{"compound": "K4CdAs2", "space_group": "R-3m", "system": "electrons", "method": "r2SCAN+SOC", "remark": "The undoped crystal's own electrons and holes change the coefficient by 10 μV/K or more up to 10¹⁸ per cm³ at 900 K, and the second set's often at heavier doping and lower temperature too. Those values hang on the gap, and on giving electrons and holes the same relaxation time. r2SCAN usually makes a gap too narrow. HSE06 gives these bands a gap of 1.28 eV", "S (600 K, doping 1e+18 cm⁻³) [uV/K]": -416, "S (600 K, doping 1e+19 cm⁻³) [uV/K]": -225, "S (600 K, doping 1e+20 cm⁻³) [uV/K]": -78}
{"compound": "K2HAsO4·6H2O", "space_group": "Cc, monoclinic", "method": "r2SCAN", "position of the strongest Raman peak [cm⁻¹]": 3014, "area percentage of the strongest Raman peak": 7, "scattering efficiency of the strongest Raman line [×10⁻⁹ per cm per sr]": 21, "total Raman scattering efficiency S [×10⁻⁹ per cm per sr]": 300, "mean ε∞": 2.18}